Simulation summary

formula	symmetry	theory	formation energy [eV/atom]
triclinic zirconium tantalum oxide (ZrTa<sub>2</sub>O<sub>7</sub>)	P1	r²SCAN+rVV10	-3.30
monoclinic nickel indium aluminum oxide (Ni<sub>2</sub>InAlO<sub>5</sub>)	P2<sub>1</sub>	HSE06	-1.96